First-principles data

| Formula | Space group | System | Method | Remark | Result |
|---|---|---|---|---|---|
| In1 Pt9 Sn2 | P4/mmm, tetragonal | Ir_Pt defect (site 3 of 4), 1 in 36 | DFT (r2SCAN) | - | lattice constant a 4.016 Å; lattice constant c 12.07 Å; mean distance from the doped site to its 12 nearest neighbours 2.827 Å; change in volume per atom -0.174 % |
| Al8 C3 N4 | R-3m, rhombohedral | In_Al defect (next to 1 N), 1 in 24 | DFT (r2SCAN) | - | lattice constant a 3.225 Å; lattice constant c 55.89 Å; mean distance from the doped site to its nearest neighbour 2.035 Å; change in volume per atom 1.657 % |
| Br6 In1 Tl2 Y1 | R3, rhombohedral | Cd_Tl defect (site 2 of 2), 1 in 6 | DFT (PBEsol) | - | lattice constant a 7.926 Å; lattice constant c 19.98 Å; mean distance from the doped site to its 6 nearest neighbours 3.076 Å; change in volume per atom -2.011 % |
| As2 Cl1 Cu2 F9 | P1, triclinic | close pair | r2SCAN+D3(BJ) | not the ground state | lattice constant a 7.358 Å; lattice constant b 8.204 Å; lattice constant c 8.046 Å; shortest distance between the two Cl atoms 3.079 Å |